Computed values

| Crystal | System | Functional | Remark | E$_{TS}$ − E$_{IS}$, with the adsorbed state as initial state (IS) [eV] | Apparent barrier (transition state vs. separated reactants) [eV] | Energy change of reaction from isolated reactants to adsorbed products [eV] | Reaction energy between isolated reactants and isolated products [eV] | Product desorption energy [eV] |
|---|---|---|---|---|---|---|---|---|
| OH-terminated amorphous HfO$_2$ (6.7 OH nm⁻²) | reaction C8H17S* + H2O → OctSH + OH* at a full inhibitor layer of 1-octanethiol (bound by OctSH + OH* → C8H17S* + H2O; 4.2 per nm²), cell footprint 1.19 nm² | r2SCAN+rVV10 | this method missed its lab check on layers' densities and losses; one patch of a glass that a learned potential made | 0.86 | -0.28 | -1.48 | 0.23 | 1.71 |